| formula | case | method | Bader atomic charge q(N) in the electronic ground state [e] | Bader atomic charge q(N) in the core-hole final state, hole charge counted [e] |
|---|---|---|---|---|
| β-Si3N4(0001) with 6.0 NH2 and 6.0 NH per nm² | surface N atom (bonded to 3 Si; 1.2 Å below the surface's top heavy atom; one of 3 alike) | r²SCAN on r²SCAN+rVV10 geometries | -2.31 | -1.72 |